First-principles data

* Mg7Ti in P-6m2, +0.75% biaxial strain in the (0001) plane: AM05 DOS near E_F (about ±0.2 eV) 0.674 states/eV per atom, DOS spin polarization near E_F 6.56 %, largest local spin magnetic moment μ_spin 1.186 Bohr magnetons
* orthorhombic ordered W0.5Mo0.5N in Pmc21, no. 26: rSCAN DOS near E_F (about ±0.2 eV) 0.354 states/eV per atom
* rhombohedral RhCu3 in R-3m, no. 166: GGA-PBE DOS near E_F (about ±0.2 eV) 0.716 states/eV per atom, average band velocity magnitude at E_F 4.093 10⁵ m/s
* B2 HfCo in Pm-3m: GGA-PBEsol DOS near E_F (about ±0.2 eV) 1.017 states/eV per atom, average band velocity magnitude at E_F 3.547 10⁵ m/s, DOS spin polarization near E_F -9.39 %, largest local spin magnetic moment μ_spin 0.771 Bohr magnetons
* hexagonal HfFeGe in P-62m, no. 189, -3% biaxial strain in the (10-10) plane: SCAN DOS near E_F (about ±0.2 eV) 0.558 states/eV per atom
* orthorhombic ZrTiNbN3 in Imm2, no. 44, -1.6% biaxial strain in the (001) plane: GGA-PBEsol DOS near E_F (about ±0.2 eV) 0.378 states/eV per atom, E_strain 9.808 meV/atom, mean in-plane stress (negative in compression) -9.400 GPa
* tetragonal LaAgPb5 in P4/mmm, no. 123, +1.5% biaxial strain in the (001) plane, other dimensions held: GGA-PBE DOS near E_F (about ±0.2 eV) 0.481 states/eV per atom, mean in-plane stress (negative in compression) 1.195 GPa
* body-centered cubic Na: WC DOS near E_F (about ±0.2 eV) 0.468 states/eV per atom, average band velocity magnitude at E_F 10.58 10⁵ m/s
* tetragonal Sr2SbTaO6 in P4/mmm, no. 123, at 8 GPa: GGA-PBE (remark: doubtful: the k-mesh, or the interpolation on it, may be too coarse) DOS near E_F (about ±0.2 eV) 0.188 states/eV per atom
* trigonal NbWC in P3m1, no. 156, -1% uniaxial strain along [11-20]: vdW-DF-C09 DOS near E_F (about ±0.2 eV) 0.368 states/eV per atom, average band velocity magnitude at E_F 6.303 10⁵ m/s, E_strain 1.802 meV/atom, uniaxial stress (+ tensile, − compressive) -4.340 GPa
* orthorhombic PbZn2Se3 in Immm, no. 71, on the lattice of HgZn2Se3: LDA DOS near E_F (about ±0.2 eV) 0.148 states/eV per atom
* Ba2CaOsO6 in Fm-3m, at 12 GPa: GGA-PBEsol DOS near E_F (about ±0.2 eV) 0.565 states/eV per atom, DOS spin polarization near E_F 41.47 %, largest local spin magnetic moment μ_spin 0.718 Bohr magnetons
* tetragonal FePtPd6 in P4/mmm, no. 123, on the lattice of FePtNi6: BLYP DOS near E_F (about ±0.2 eV) 0.914 states/eV per atom, DOS spin polarization near E_F -7.03 %, largest local spin magnetic moment μ_spin 2.773 Bohr magnetons
* tetragonal CaSn2Pb in P4/mmm, no. 123: GGA-PBE (remark: doubtful) DOS near E_F (about ±0.2 eV) 0.356 states/eV per atom, average band velocity magnitude at E_F 5.636 10⁵ m/s
* orthorhombic LiSn3O4 in Cmmm, no. 65, at 20 GPa: LDA DOS near E_F (about ±0.2 eV) 0.258 states/eV per atom
* tetragonal La2SbO2 in I4/mmm, no. 139: r²SCAN DOS near E_F (about ±0.2 eV) 0.168 states/eV per atom
* orthorhombic Pb4C3Ge in Amm2, no. 38, -3% biaxial strain in the (010) plane: rev-vdW-DF2 DOS near E_F (about ±0.2 eV) 0.199 states/eV per atom, E_strain 14.83 meV/atom, mean in-plane stress (negative in compression) -3.382 GPa
* Fe7Ni in Im-3m, +1.6% biaxial strain in the (111) plane, other dimensions held: GGA-PBE DOS near E_F (about ±0.2 eV) 0.860 states/eV per atom, DOS spin polarization near E_F -31.09 %, largest local spin magnetic moment μ_spin 2.666 Bohr magnetons, E_strain 5.602 meV/atom, mean in-plane stress (negative in compression) 5.426 GPa
* A15 V3Ge, +0.75% uniaxial strain along [001]: GGA-PBE DOS near E_F (about ±0.2 eV) 1.456 states/eV per atom, E_strain 0.142 meV/atom, uniaxial stress (+ tensile, − compressive) 0.992 GPa
* tetragonal RuCoGaAl in P4mm, no. 99: revPBE DOS near E_F (about ±0.2 eV) 0.596 states/eV per atom, average band velocity magnitude at E_F 3.579 10⁵ m/s
* cubic InAlO3 in Pm-3m, no. 221: GGA-PBE DOS near E_F (about ±0.2 eV) 0.268 states/eV per atom, shear modulus (VRH average) 80.76 GPa, E_Hill 210.3 GPa, C11 262.1 GPa, C12 135.0 GPa, C44 94.76 GPa
* tetragonal CuSnO2 in P4mm, no. 99, +3% biaxial strain in the (001) plane: rev-vdW-DF2 DOS near E_F (about ±0.2 eV) 0.537 states/eV per atom, average band velocity magnitude at E_F 2.878 10⁵ m/s, E_strain 16.34 meV/atom, mean in-plane stress (negative in compression) 5.175 GPa
* A15 Nb3Ir: GGA-PBE DOS near E_F (about ±0.2 eV) 0.684 states/eV per atom
* tetragonal BaCoFeAs2 in I-4m2, no. 119, +1% biaxial strain in the (001) plane: GGA-PBEsol DOS near E_F (about ±0.2 eV) 0.574 states/eV per atom, E_strain 1.683 meV/atom, mean in-plane stress (negative in compression) 1.516 GPa
* hexagonal TaMoS4 in P-6m2, no. 187, -0.5% biaxial strain in the (0001) plane: revPBE+SOC DOS near E_F (about ±0.2 eV) 0.368 states/eV per atom
* B2 NiTi in Pm-3m, no. 221: LDA DOS near E_F (about ±0.2 eV) 1.318 states/eV per atom, average band velocity magnitude at E_F 3.592 10⁵ m/s
* trigonal Cd3SeTe2 in P-3m1, no. 164, at 3 GPa: WC (remark: doubtful) DOS near E_F (about ±0.2 eV) 0.332 states/eV per atom
* CoCu3Al3 in R3m, -1.2% biaxial strain in the (0001) plane: GGA-PBEsol DOS near E_F (about ±0.2 eV) 0.500 states/eV per atom, DOS spin polarization near E_F -8.55 %, largest local spin magnetic moment μ_spin 0.517 Bohr magnetons, E_strain 3.309 meV/atom, mean in-plane stress (negative in compression) -3.438 GPa
* PdAuSn8 in C222, +1.12% shear strain between [001] and [100]: GGA-PBE (remark: doubtful) DOS near E_F (about ±0.2 eV) 0.441 states/eV per atom, E_strain 0.216 meV/atom
* trigonal Mn3PtNi2Sb3 in P3m1, no. 156, -3% biaxial strain in the (0001) plane: r²SCAN DOS near E_F (about ±0.2 eV) 0.233 states/eV per atom, DOS spin polarization near E_F 59.81 %, largest local spin magnetic moment μ_spin 3.948 Bohr magnetons
* tetragonal MnCoNi in I4mm, no. 107: GGA-PBEsol (remark: doubtful) DOS near E_F (about ±0.2 eV) 1.412 states/eV per atom, average band velocity magnitude at E_F 2.466 10⁵ m/s
* Cu2CoPtAl4 in Cmmm, +1% biaxial strain in the (100) plane: GGA-PBEsol DOS near E_F (about ±0.2 eV) 0.359 states/eV per atom, DOS spin polarization near E_F -15.42 %, largest local spin magnetic moment μ_spin 0.469 Bohr magnetons, E_strain 0.952 meV/atom, mean in-plane stress (negative in compression) 1.274 GPa